1. α-cristobalite SiO2 (101) with silanol number αOH = 4.9 nm⁻² (single silanols), surface O atom (bonded to Si, and to In of the adsorbate; 0.3 Å below the adsorbate-free surface's top heavy atom) beside the adsorbed product of the step O-InMe2* + H2O → O-InMe(OH)* + CH4 (earlier: InMe3 binds at O-H and loses Me as CH4), at a coverage of 0.61/nm²: HSE06 ΔSCF on r2SCAN+rVV10 geometries (remark: its lab check passed, but had no case like this; the product may have lower forms) O 1s XPS peak position on a binding-energy scale zeroed at the adsorbate-free surface's vacuum level and calibrated with one measured line 536.29 eV, ΔEB(O 1s) relative to the substrate line -1.67 eV